Task: estimate the rev-vdW-DF2 result for PbSiCSn in Pmm2.
Answer: cell length a 3.130 Å, lattice parameter b 3.412 Å, c-axis length 8.507 Å, volumetric mass density 6.690 g/cm^3 and mean nearest-neighbor separation 2.216 Å

Task: estimate the SevenNet-0 (machine-learned potential) result for Sr2ZrPbO6 in P4mm.
Answer: Hill shear modulus 35.75 GPa, aggregate Young's modulus Y (VRH) 96.27 GPa, E − E(Amm2) -4.22 meV atom⁻¹, Poisson's ratio from the Hill-averaged bulk and shear moduli 0.346, isotropic aggregate V_P 4.983 km s⁻¹ and transverse elastic wave velocity in the polycrystal 2.416 km s⁻¹

Q: What does r²SCAN give for InF3 in R-3c?
A: The static ε_r is 6.1.

Q: What does GGA-PBE give for a sheet of WReS4 (+2% uniaxial strain in its plane, at right angles to a shortest lattice vector)?
A: The WF is 4.39 eV.

Q: What does GGA-PBE give for L12 AuCu3 in Pm-3m (at 12 GPa)?
A: The electronic density of states near the Fermi level (within about 0.2 eV) is 0.236 states/eV per atom.

Q: What does r²SCAN give for PbSi2CGe2 in P3m1 (remark: doubtful)?
A: The electronic density of states near the Fermi level (within about 0.2 eV) is 0.290 states/eV per atom.

Task: estimate the GGA-PBEsol result for TaNbP2 in Imm2 (+0.5% uniaxial strain along [100]).
Answer: E_strain 0.284 meV atom⁻¹ and uniaxial stress σ (positive in tension) 1.041 GPa

Q: What does r²SCAN give for ZnSnPAs in I2_12_12_1?
A: The directionally averaged hole effective mass (harmonic mean) is 0.124 m_0.